crystal  symmetry  system  functional  remark  result  lab value
YAlSi  Cmcm  on the lattice of YAlGe  DFT (PBEsol)  -  average DOS within approximately ±0.2 eV of the Fermi level 0.284 states/eV per atom  -
Pd4SiGe  P-6m2, hexagonal  on the lattice of Co4SiGe  WC  -  average DOS within approximately ±0.2 eV of the Fermi level 0.304 states/eV per atom  -
Mn6SiSnC2  P4/mmm, tetragonal  -  DFT-LDA  -  average DOS within approximately ±0.2 eV of the Fermi level 0.725 states/eV per atom; spin polarization near E_F -32.35 %; maximum local spin moment 0.914 μ_B  -
RuNi2Si6  P-3m1, trigonal  -  DFT (PBEsol)  -  average DOS within approximately ±0.2 eV of the Fermi level 0.262 states/eV per atom  -
PbZnTe2  R-3m, rhombohedral  -  DFT (PBEsol)  -  average DOS within approximately ±0.2 eV of the Fermi level 0.203 states/eV per atom; mean Fermi velocity ⟨v_F⟩ 6.042 10⁵ m/s  -
CuInSn2O6  Pmm2, orthorhombic  -  AM05  -  average DOS within approximately ±0.2 eV of the Fermi level 0.241 states/eV per atom; spin polarization near E_F -66.71 %; maximum local spin moment 0.168 μ_B  -
AgNiPdSn  Amm2, orthorhombic  -  vdW-DF-cx  -  average DOS within approximately ±0.2 eV of the Fermi level 0.487 states/eV per atom  -
KPb2SbF2  P-6m2, hexagonal  at 2 GPa  AM05  -  average DOS within approximately ±0.2 eV of the Fermi level 0.124 states/eV per atom  -
cubic perovskite BaNbO3  Pm-3m  -  PW91  -  average DOS within approximately ±0.2 eV of the Fermi level 0.260 states/eV per atom  -
WPt2Te6  C2/m, monoclinic  -  DFT (PBEsol)  -  average DOS within approximately ±0.2 eV of the Fermi level 0.636 states/eV per atom  -
Co2IrAg  Pmm2, orthorhombic  -  DFT (PBEsol)  -  average DOS within approximately ±0.2 eV of the Fermi level 1.082 states/eV per atom; mean Fermi velocity ⟨v_F⟩ 2.471 10⁵ m/s; spin polarization near E_F -38.82 %; maximum local spin moment 1.806 μ_B; intraband plasma frequency ω_p (isotropic average) 4.648 eV; (ρλ)_avg over directions 8.922 10⁻¹⁶ Ω m²  -
AuAg2In  Fm-3m, cubic  -  PBE+D3(BJ)  -  average DOS within approximately ±0.2 eV of the Fermi level 0.280 states/eV per atom; mean Fermi velocity ⟨v_F⟩ 12.86 10⁵ m/s  -
Y2C2IBr  -  nanosheet, +3% uniaxial strain in its plane, at right angles to a shortest lattice vector, other dimensions held  DFT (PBE)  doubtful: the k-mesh, or the interpolation on it, may be too coarse  average DOS within approximately ±0.2 eV of the Fermi level 0.332 states/eV per atom  -
TbAg2Ga  Fm-3m, cubic  -0.8% uniaxial strain along [001]  DFT (PBEsol)  -  average DOS within approximately ±0.2 eV of the Fermi level 1.983 states/eV per atom; mean Fermi velocity ⟨v_F⟩ 1.321 10⁵ m/s; spin polarization near E_F -82.48 %; maximum local spin moment 5.759 μ_B; E_strain 0.111 meV/atom; tension-positive uniaxial stress -0.206 GPa  -
ZrSnS4  P2/m, monoclinic  at 4 GPa  DFT-LDA  -  average DOS within approximately ±0.2 eV of the Fermi level 0.113 states/eV per atom  -
HfNb3Si3Ge  Pm  -  LAK  -  average DOS within approximately ±0.2 eV of the Fermi level 0.516 states/eV per atom  -
GdCuSn  P63mc  -1% uniaxial strain along [1-100]  DFT (PBE)  doubtful  average DOS within approximately ±0.2 eV of the Fermi level 0.177 states/eV per atom; spin polarization near E_F 19.89 %  -
Ag2NiGeO4  Pmm2, orthorhombic  +1% biaxial strain in the (001) plane  DFT (PBEsol)  -  average DOS within approximately ±0.2 eV of the Fermi level 0.296 states/eV per atom; spin polarization near E_F 22.00 %; maximum local spin moment 0.507 μ_B; E_strain 1.729 meV/atom; ⟨σ_∥⟩ (tension positive) 2.468 GPa  -
NiAs-type CrSb  -  at 15 GPa  DFT-LDA  -  average DOS within approximately ±0.2 eV of the Fermi level 0.776 states/eV per atom; spin polarization near E_F 21.44 %; maximum local spin moment 1.971 μ_B  CrSb (B8_1 (NiAs type), P63/mmc) at ambient pressure: ordered moment = 2.7 μB (for Cr, given as 2S, below Neel point, neutron diffraction)
HfNbCN  R3m, rhombohedral  -1.5% uniaxial strain along [0001], other dimensions held  DFT (PBE)  -  average DOS within approximately ±0.2 eV of the Fermi level 0.334 states/eV per atom; mean Fermi velocity ⟨v_F⟩ 6.649 10⁵ m/s; E_strain 3.995 meV/atom; tension-positive uniaxial stress -7.082 GPa  -
fluorite-type CoSi2  Fm-3m  -1% biaxial strain in the (001) plane  DFT (r2SCAN)  -  average DOS within approximately ±0.2 eV of the Fermi level 0.310 states/eV per atom; mean Fermi velocity ⟨v_F⟩ 8.154 10⁵ m/s  -
Ni  -  -  DFT (PBEsol)  -  average DOS within approximately ±0.2 eV of the Fermi level 1.634 states/eV per atom; mean Fermi velocity ⟨v_F⟩ 2.912 10⁵ m/s; spin polarization near E_F -79.17 %; G_Hill 110.4 GPa; VRH Young's modulus 285.7 GPa; elastic stiffness c11 322.6 GPa  shear modulus = 80 GPa, Young's modulus = 207 GPa, C11 = 246.5 GPa (fcc)
Co2PtNiSi4  Pm, monoclinic  -  DFT (r2SCAN)  -  average DOS within approximately ±0.2 eV of the Fermi level 0.221 states/eV per atom  -
Au2C  P42/mnm, tetragonal  -  DFT (r2SCAN)  -  average DOS within approximately ±0.2 eV of the Fermi level 0.714 states/eV per atom  -